Q: What does PBEsol give for triclinic ordered Hf₀.₅Ti₀.₅MoO₅ in P1̄ (+0.8% uniaxial strain along [001])?
A: The strain-induced change in total energy is 0.694 meV per atom and the uniaxial stress (tension positive) is 1.788 GPa.

Q: What does PBEsol give for orthorhombic Cd1 Pr1 Se3 Tl1 in Cmcm?
A: The E_form is -1.01 eV/atom.

Task: estimate the CAM-B3LYP result for tetragonal ordered Sn₀.₅Ge₀.₅O₂ in I4̄.
Answer: computed Eg 7.73 eV

Q: What does HSE12 give for tetragonal Fe1 Pd1 Sb1 in P4/nmm (spins 90° spiral)?
A: The net magnetic moment μ is 0.00 μB/atom.

Task: estimate the GAM result for tetragonal ordered Hf₀.₂₅Zr₀.₇₅PtPd₂ in I4/mmm.
Answer: cell volume per atom 16.7 Å3/atom

Q: What does TM give for rhombohedral Ca8 In1 N4 in R3̄m (remark: doubtful: it includes the strain energy of another functional's geometry)?
A: The E_form is -0.64 eV/atom.

Task: estimate the PET-OMat-S (machine-learned potential) result for NbCo3Si4 in R3.
Answer: C44 57.55 GPa, ν_VRH 0.339, isotropic aggregate VP 6.221 km s⁻¹, aggregate shear-wave velocity VS 3.074 km s⁻¹ and Debye temperature (elastic) 441.5 K

Task: estimate the HSE06+D3(BJ) result for triclinic C₄H₁₂P₁₀S₈ in P1̄.
Answer: computed Eg 0.88 eV

Task: estimate the r2SCAN result for rhombohedral In3 Te4 in R3̄m (+3% uniaxial strain along [0001]).
Answer: N(E) within ~0.2 eV of EF 0.189 states/eV per atom

Q: What does PBEsol give for YSc2Al2N5 in I4/mmm?
A: The cell volume per atom is 11.0 Å3/atom.

Q: What does r2SCAN give for monoclinic ordered Hf₀.₅Zr₀.₅Ga in C2 (-1.5% biaxial strain in the (100) plane)?
A: The cell volume per atom is 18.3 Å3/atom.

Task: estimate the r²SCAN+SOC result for infinite-layer LaNiO₂.
Answer: N(E) within ~0.2 eV of EF 0.125 states/eV per atom and maximum absolute local orbital moment 0.065 μB

Q: What does PBEsol give for tetragonal Au3 Cr1 Pt4 in I4/mmm?
A: The net magnetic moment μ is 0.38 μB/atom.

Task: estimate the AK13 result for CaGaNO in Pca21.
Answer: strong-absorption onset (α = 10 μm⁻¹) 4.844 eV, real refractive index (589 nm) 1.969, real refractive index (193 nm) 2.454 and extinction coefficient κ (λ = 193 nm) 0.695

Task: estimate the HSE06 result for orthorhombic Co2 Cu3 Ni2 in Imm2 (at 8 GPa).
Answer: computed Eg 0.00 eV

Task: estimate the r2SCAN result for orthorhombic ordered Cd₀.₂₅Hg₀.₇₅S₀.₅Te₀.₂₅Se₀.₂₅ in Imm2 (Imm2 order with 50% unlike pairs).
Answer: total energy with respect to the Amm2-ordered phase -7.229 meV per atom